Computed values

We ran r2SCAN on Bi substituting for Al at the Σ5 (210)[001] symmetric tilt grain boundary in fcc Al (one Bi atom per 0.18 nm² of boundary, pulled along its normal at 0 K with the lateral lattice held, 32-site bicrystal 4.0 Å across at its narrowest with boundaries 15 Å apart) (remark: not checked against measurements) and found that its change in ideal tensile strength relative to the clean grain boundary is -59.9 %. We ran PBEsol on Tl substituting for Au at the Σ7 (321)[-111] symmetric tilt grain boundary in fcc Au (coverage of 1 Tl per 0.32 nm² of grain boundary, strained in tension perpendicular to the boundary at 0 K without Poisson contraction, 44-site bicrystal supercell with a smallest lateral dimension of 5.1 Å and boundaries separated by 12 Å) (remark: not checked against measurements; the boundary with Tl gave way in part first, so it may depend much on the loading steps) and found that its change in ideal tensile strength relative to the clean grain boundary is -36.1 %. When Re substituting for Mo at the Σ3 (111)[1-10] symmetric tilt grain boundary in bcc Mo (one Re atom per 0.17 nm² of boundary, pulled along its normal at 0 K with the lateral lattice held, 30-site bicrystal 4.5 Å across at its narrowest with boundaries 14 Å apart) is calculated with PBEsol (remark: not checked against measurements; too small to tell from the scatter between runs), the change in ideal tensile strength relative to the clean grain boundary is -4.6 %. We ran r2SCAN on Ga replacing Ag at the Σ5 [001](310) symmetrical tilt boundary of fcc Ag (coverage of 1 Ga per 0.27 nm² of grain boundary, strained in tension perpendicular to the boundary at 0 K without Poisson contraction, 40-site bicrystal supercell with a smallest lateral dimension of 4.1 Å and boundaries separated by 13 Å) (remark: not checked against measurements; too small to tell from the scatter between runs) and found that its change in ideal tensile strength relative to the clean grain boundary is 5.2 %.